Simulation summary

- As2 B1 Ga1 (P-4m2, #115), +2.4% biaxial strain in (001), no Poisson relaxation: DFT-LDA strain energy 13.83 meV per atom, ⟨σ∥⟩ (tension positive) 5.051 GPa